Compound  System  Functional  Result
bare copper(110)  reaction Hf(NMe2)4 → C8H23HfN4* + H* (by C-H scission; Hf(NMe2)4 = tetrakis(dimethylamido)hafnium) at a full inhibitor layer of aniline (bound by aniline → C6H6N* + ½ H2; 3.7 per nm²), less one molecule per cell,, simulation cell cross-section 1.08 nm²  r²SCAN+rVV10  reacting C-H distance at the transition state 1.78 Å; reacting H-Cu distance at the transition state 1.67 Å; reacting C-Cu distance at the transition state 2.71 Å
(2×1)-O/Mo(110) with 1/2 ML of O at 3-fold sites  reaction Ru(EtCp)2 → C14H17Ru* + H* (by C-H scission, on the surface's metal atoms; Ru(EtCp)2 = bis(ethylcyclopentadienyl)ruthenium) at a full inhibitor layer of (dimethylamino)trimethylsilane (bound by SiMe3(NMe2) → SiC3H9* + C2H6N*; 1.1 per nm²), less one molecule per cell,, simulation cell cross-section 1.82 nm²  r²SCAN+rVV10  reacting C-H distance at the transition state 1.50 Å; reacting H-Mo distance at the transition state 1.83 Å; reacting C-Mo distance at the transition state 2.27 Å
bare Ru(0001)  reaction Ru(EtCp)2 → C14H17Ru* + H* (by C-H scission; Ru(EtCp)2 = bis(ethylcyclopentadienyl)ruthenium) at a full inhibitor layer of (3-aminopropyl)triethoxysilane (bound by APTES → SiC9H22NO3* + ½ H2; 1.3 per nm²), less one molecule per cell,, 1.57 nm² cell  r²SCAN+rVV10  reacting C-H distance at the transition state 1.49 Å; reacting H-Ru distance at the transition state 1.69 Å; reacting C-Ru distance at the transition state 2.10 Å
bare tungsten(110)  reaction Al(iBu)3 → C12H26Al* + H* (by C-H scission; Al(iBu)3 = triisobutylaluminium) at a full inhibitor layer of aniline (bound by aniline → C6H6N* + ½ H2; 2.7 per nm²), simulation cell cross-section 1.48 nm²  r²SCAN+rVV10  reacting C-H distance at the transition state 1.46 Å; reacting H-W distance at the transition state 2.15 Å; reacting C-W distance at the transition state 2.84 Å